DFT results

## Ta₂Pd₄Ag₃ (space group No. 12)
PBEsol results
electronic density of states near the Fermi level (within about 0.4 eV): 0.390 states/eV per atom

## Ti3NbN (space group R-3m)
HSE03 results
electronic density of states near the Fermi level (within about 0.4 eV): 0.497 states/eV per atom

## Sc₃CoCu₂ (space group No. 65)
r2SCAN results
electronic density of states near the Fermi level (within about 0.4 eV): 0.649 states/eV per atom
spin polarization near the Fermi level: -1.98 %
largest local spin magnetic moment μ_spin: 1.220 μB

## Ta₂NbW₅Ge₂Si₁₄ (space group No. 99), far pair
HSE03 results
electronic density of states near the Fermi level (within about 0.4 eV): 0.201 states/eV per atom

## Cu₂RhI₆ (space group No. 148)
HSE06+D3(BJ) results
electronic density of states near the Fermi level (within about 0.4 eV): 0.751 states/eV per atom

## Ca6O5F (space group C2/m)
r2SCAN results
electronic density of states near the Fermi level (within about 0.4 eV): 0.182 states/eV per atom

## MgCu₂SbS₄ (space group No. 121)
PBEsol results
electronic density of states near the Fermi level (within about 0.4 eV): 0.318 states/eV per atom

## Hf₃TaNb₃C₇ (space group No. 8)
N12 results
electronic density of states near the Fermi level (within about 0.4 eV): 0.287 states/eV per atom

## Ta₁₀Nb₃ (space group No. 2), neutral tantalum monovacancy (next to 8 Ta), 26-atom cell
r2SCAN-L results
electronic density of states near the Fermi level (within about 0.4 eV): 1.261 states/eV per atom

## iridium(IV) oxide (IrO₂) (space group No. 205), substitutional hydrogen impurity at the oxygen site, 6.25% H
PBEsol results
electronic density of states near the Fermi level (within about 0.4 eV): 0.586 states/eV per atom

## MgSc₂Au₄Al (space group No. 166)
PBEsol results
electronic density of states near the Fermi level (within about 0.4 eV): 0.454 states/eV per atom

## ordered ScVGe₀.₅Si₀.₅ (space group No. 99), neutral scandium monovacancy (9-fold site), 24-atom cell
LDA results
electronic density of states near the Fermi level (within about 0.4 eV): 0.825 states/eV per atom
largest local spin magnetic moment μ_spin: 0.000 μB

## PdNi2Sn (space group P4/mmm), Zn substituting for Pd, 1 in 8
r2SCAN results
remark: doubtful: the average over energy may be far from the value at the Fermi level itself, and can even change the other way
electronic density of states near the Fermi level (within about 0.4 eV): 0.470 states/eV per atom

## Hf₃ZrO (space group No. 1)
GAM results
electronic density of states near the Fermi level (within about 0.4 eV): 0.622 states/eV per atom

## Zr₄Au₃In (space group No. 123), neutral gold self-interstitial, 32-atom cell
LDA results
electronic density of states near the Fermi level (within about 0.4 eV): 0.923 states/eV per atom

## Ca₆ZnGa (space group No. 139), neutral zinc monovacancy, 32-atom cell
SOGGA results
electronic density of states near the Fermi level (within about 0.4 eV): 0.905 states/eV per atom

## ordered Zr₀.₇₅Ti₀.₂₅As (space group No. 156), neutral arsenic monovacancy (site 1 of 4), 32-atom cell
r2SCAN results
electronic density of states near the Fermi level (within about 0.4 eV): 0.463 states/eV per atom

## HfGaAl₂ (space group No. 139), neutral gallium antisite on the aluminum site, 36-atom cell
PBEsol results
electronic density of states near the Fermi level (within about 0.4 eV): 0.304 states/eV per atom

## Pt₃Bi₄Te₂ (space group No. 157), substitutional bromine impurity at the tellurium site, 1 in 6
r2SCAN results
electronic density of states near the Fermi level (within about 0.4 eV): 0.427 states/eV per atom

## TaNi₂Te₃, free-standing 2D crystal
HSE12 results
electronic density of states near the Fermi level (within about 0.4 eV): 0.217 states/eV per atom

## TiRu₄Ge₃ (space group No. 47)
mBEEF results
electronic density of states near the Fermi level (within about 0.4 eV): 0.183 states/eV per atom

## Fe2Si (space group P-3m1), Sb substituting for Si, 1 in 12
BEEF-vdW results
electronic density of states near the Fermi level (within about 0.4 eV): 0.650 states/eV per atom
spin polarization near the Fermi level: 25.49 %
total magnetization of the cell: 25.24 μB
largest local spin magnetic moment μ_spin: 2.595 μB

## Mg₂Rh₄AlSi (space group No. 123)
PBEsol results
electronic density of states near the Fermi level (within about 0.4 eV): 0.186 states/eV per atom

## NiSeS, substitutional nitrogen impurity at the sulfur site in a sheet, 25% N
SCAN+rVV10 results
electronic density of states near the Fermi level (within about 0.4 eV): 0.550 states/eV per atom